Computed values

| formula | space group | theory | result |
|---|---|---|---|
| La₄Ti₃O₁₂ | P-1 | r²SCAN with spin–orbit coupling | valence-band spin-splitting energy 0.00 meV; linear-in-k valence-band spin-splitting parameter 0.00 eV Å; magnitude of the conduction-band spin splitting 0.00 meV; linear spin-splitting coefficient of the conduction band 0.00 eV Å |
| Hf₂Pd₃Cu₂ | C2/m | r2SCAN meta-GGA | N(EF) with SOC 0.36 per eV per atom |
| CsHgAsCl₆ | P312 | r²SCAN with spin–orbit coupling | valence-band spin-splitting energy 9 meV; linear-in-k valence-band spin-splitting parameter 0.05 eV Å; magnitude of the conduction-band spin splitting 0.00 meV |
| CaMg₂As₂ | P-3m1 | r²SCAN with spin–orbit coupling | band gap Eg including spin-orbit coupling (r2SCAN) 1.61 eV |
| AlCrS3 | Cmc21 | r²SCAN+rVV10 | mean Al Bader volume 5.2 Å3; mean Cr Bader volume 9.9 Å3; mean S Bader volume 27.2 Å3 |
| rock-salt plutonium monobismuthide | - | r²SCAN+rVV10 | mean Pu Bader volume 24.9 Å3; mean Bi Bader volume 42.3 Å3 |
| CaMg₂Ag | Cmcm | r2SCAN meta-GGA | minimum magnesium–silver bond distance d_min 2.85 Å; minimum calcium–silver bond distance d_min 3.08 Å |
| TlAuUSe₃ | Cmcm | r²SCAN+rVV10 | magnetization M 0.33 μB per atom |
| Cs₂CrF₆ | Fm-3m | r²SCAN+U | valence band effective density of states Nv at 300 K 1.4e+21 cm⁻³; energy separation to the next valence band of the same spin 0.00 eV; magnitude of the VBM offset between spin channels 1.66 eV |
| Rb₂NpF₇ | C2/c | r²SCAN+U | Rb 4p orbital occupancy per atom 6.0; normalized first moment of the occupied Rb 4p projected density of states about the VBM -7.47 eV; Np 6d orbital occupancy per atom 1.3; normalized first moment of the occupied Np 6d projected density of states about the VBM -3.62 eV; Np 5f orbital occupancy per atom 3.3; normalized first moment of the occupied Np 5f projected density of states about the VBM -1.53 eV |
| Na₃PuV₂Se₆ | C2/m | r2SCAN meta-GGA | magnitude of the Pu spin magnetic moment with spin-orbit coupling 4.23 μ_B; magnitude of the V spin magnetic moment with spin-orbit coupling 2.18 μ_B; net spin magnetisation including spin-orbit coupling 8.86 μB per formula unit |
| Fe2MnGe | F-43m | r2SCAN meta-GGA | ε2 at 0.5 eV excluding the intraband (Drude) term 37; ε2 at 0.75 eV excluding the intraband (Drude) term 27; ε2 at 1 eV excluding the intraband (Drude) term 16; ε2 at 1.25 eV excluding the intraband (Drude) term 14; ε2 at 1.5 eV excluding the intraband (Drude) term 14; ε2 at 2 eV excluding the intraband (Drude) term 17 |
| EuBiVO₅ | P-1 | r2SCAN meta-GGA | μ_Eu 6.55 μ_B; μ_V 0.20 μ_B |
| La₂PoO₂ | I4/mmm | r²SCAN shifted to the HSE06 gap | ordinary index no at 589 nm (E ⊥ c) 3.00; refractive index for 589 nm light polarised parallel to the c-axis 2.64 |
| La2CoNi2 | Immm | r2SCAN meta-GGA | Ni 3d orbital occupancy per atom 8.8; occupied Ni 3d band centre relative to EF -2.07 eV |
| Rb₂GeCl₂F₄ | C2/m | r2SCAN meta-GGA | m*_DOS (electrons) 0.77 m_0; effective conduction band density of states (300 K) 1.7e+19 cm⁻³; energy difference between the first and second conduction bands 2.58 eV; hole mass 7.1 m_0; hole DOS effective mass 9.0 m_0; valence band effective density of states Nv at 300 K 6.7e+20 cm⁻³ |